DFT results

hybrid DFT (HSE06) predicts that a free-standing 2D crystal of ordered W₀.₅Mo₀.₅O₃ (remark: doubtful) has an ionization energy of 9.0 eV.